First-principles data

r2SCAN run on CdS [P63mc], wurtzite structure, in shear on (0001) along [1-100], other stresses relaxed finished: lowest phonon frequency (over a small supercell's wavevectors without the translations, negative if imaginary, at 24.5% shear strain) = 0.58 THz
r2SCAN run on cubic Rh [Fm-3m, No. 225], under uniaxial compression along [110], all other stress components relaxed finished: lowest phonon frequency (over a small supercell's wavevectors without the translations, negative if imaginary, at 8% compressive strain) = 2.71 THz, lowest phonon frequency (over a small supercell's wavevectors without the translations, negative if imaginary, at 10% compressive strain) = 1.60 THz
r2SCAN run on cubic Al2Au [Fm-3m, No. 225], fluorite structure, (111)[11-2] shear, other stress components relaxed finished: lowest phonon frequency (over a small supercell's wavevectors without the translations, negative if imaginary, at 14% shear strain) = 1.45 THz, lowest phonon frequency (over a small supercell's wavevectors without the translations, negative if imaginary, at 17.5% shear strain) = 1.28 THz
r2SCAN run on TaN [P-6m2], WC-type structure, in tension along [2-1-13], other stresses relaxed (remark: past the first instability in r2SCAN) finished: lowest phonon frequency (over a small supercell's wavevectors without the translations, negative if imaginary, at 15% tensile strain) = -1.38 THz